clean (0001) surface of ruthenium in comparison with amorphous HfO<sub>2</sub> bearing 6.7 OH per square nanometer, initial uptake of tetrakis(tert-butoxo)hafnium after the inhibitor bis(dimethylamino)dimethylsilane (100 Pa; a full layer wherever it stays), precursor pressure of 10 Pa / transition-state theory on r2SCAN+rVV10 (no better than guessing on published processes) (remark: this method missed its lab check on sticking probabilities; first steps on ideal surfaces, not a film's selectivity; one patch of a glass that a learned potential made; this approach missed its lab check on selectivity; uptake on HfO2 is rough; uptake on Ru(0001) may be too high) / log10(R_Ru(0001)/R_HfO<sub>2</sub>) for uptake at 150 °C: -4.6 / log10(R_Ru(0001)/R_HfO<sub>2</sub>) for uptake at 250 °C: -4.0 / log10(R_Ru(0001)/R_HfO<sub>2</sub>) for uptake at 350 °C: -3.5